Q: What does PBEsol give for PtSbSe (P3m1)?
A: The elastic constant C13 is 50.88 GPa, the elastic constant C33 is 102.5 GPa, the elastic constant C44 is 12.23 GPa, the Poisson's ratio (Hill average) is 0.392, the longitudinal speed of sound in a polycrystal is 2.993 km/s and the transverse speed of sound in a polycrystal is 1.263 km/s.

Q: What does PBEsol give for Fe6Co (R-3m)?
A: The elastic constant C13 is 124.8 GPa, the elastic constant C33 is 370.5 GPa, the elastic constant C44 is 89.11 GPa, the largest spin moment on one atom is 2.486 μB, the Poisson's ratio (Hill average) is 0.295 and the longitudinal speed of sound in a polycrystal is 6.324 km/s.

Q: What does PBEsol give for Al$_{2}$CoRu$_{2}$ (I4/mmm)?
A: The elastic constant C13 is 152.7 GPa, the elastic constant C33 is 267.9 GPa, the elastic constant C44 is 160.1 GPa, the largest spin moment on one atom is 1.860 μB, the magnetocrystalline anisotropy (positive for an easy axis) is 0.025 meV/atom and the magnetocrystalline anisotropy per volume (positive for an easy axis) is 0.302 MJ/m³.

Q: What does PBEsol give for Tl3OAt (P63/mmc)?
A: The elastic constant C13 is 11.26 GPa, the elastic constant C33 is 55.82 GPa, the elastic constant C44 is 11.28 GPa, the Poisson's ratio (Hill average) is 0.267, the longitudinal speed of sound in a polycrystal is 2.065 km/s and the transverse speed of sound in a polycrystal is 1.164 km/s.

Q: What does PBEsol give for Pt4Ni5 (I4/mmm)?
A: The elastic constant C13 is 204.1 GPa, the elastic constant C33 is 343.5 GPa, the elastic constant C44 is 136.0 GPa, the largest spin moment on one atom is 0.774 μB, the Poisson's ratio (Hill average) is 0.325 and the longitudinal speed of sound in a polycrystal is 4.916 km/s.

Q: What does PBEsol give for AlInSrTe$_{4}$ (P4/nbm)?
A: The elastic constant C13 is 13.42 GPa, the elastic constant C33 is 62.03 GPa, the elastic constant C44 is 13.71 GPa, the Poisson's ratio (Hill average) is 0.254, the longitudinal speed of sound in a polycrystal is 2.939 km/s and the transverse speed of sound in a polycrystal is 1.688 km/s.

Q: What does r²SCAN give for In4AlP4As (I-4m2)?
A: The elastic constant C13 is 54.30 GPa, the elastic constant C33 is 100.2 GPa, the elastic constant C44 is 46.51 GPa, the Poisson's ratio (Hill average) is 0.282, the Vickers hardness (empirical estimate) is 5.393 GPa and the longitudinal speed of sound in a polycrystal is 5.098 km/s.

Q: What does PBEsol give for HgFr$_{2}$F$_{2}$Cl$_{2}$ (I4/mmm)?
A: The elastic constant C13 is 7.11 GPa, the elastic constant C33 is 28.63 GPa, the elastic constant C44 is 2.35 GPa and the Poisson's ratio (Hill average) is 0.337.

Q: What does PBEsol give for Co6Pd (R-3m)?
A: The elastic constant C13 is 129.3 GPa, the elastic constant C33 is 431.1 GPa, the elastic constant C44 is 91.63 GPa, the largest spin moment on one atom is 1.761 μB, the Poisson's ratio (Hill average) is 0.294 and the longitudinal speed of sound in a polycrystal is 6.230 km/s.

Q: What does PBEsol give for NbMoN (P3m1)?
A: The elastic constant C13 is 235.4 GPa, the elastic constant C33 is 424.2 GPa, the elastic constant C44 is 93.55 GPa, the Poisson's ratio (Hill average) is 0.330, the longitudinal speed of sound in a polycrystal is 6.611 km/s and the transverse speed of sound in a polycrystal is 3.330 km/s.

Task: estimate the BLYP result for RhRuHf$_{2}$ (P4/mmm).
Answer: elastic constant C13 155.0 GPa, elastic constant C33 211.3 GPa, elastic constant C44 54.27 GPa, Poisson's ratio (Hill average) 0.374, longitudinal speed of sound in a polycrystal 4.309 km/s and transverse speed of sound in a polycrystal 1.930 km/s

Q: What does PBEsol give for trigonal K2PbSnAs2 (#156)?
A: The elastic constant C13 is 15.59 GPa, the elastic constant C33 is 35.07 GPa, the elastic constant C44 is 15.03 GPa, the Poisson's ratio (Hill average) is 0.250, the longitudinal speed of sound in a polycrystal is 3.096 km/s and the transverse speed of sound in a polycrystal is 1.786 km/s.